Simulation summary

Sn3O4 (space group Pbam) | PBEsol | lattice constant a 7.283 Å | lattice constant b 9.422 Å | lattice constant c 3.250 Å | density 6.256 g/cm³ | mean distance to the nearest neighbour 2.109 Å | shortest distance between two atoms 2.065 Å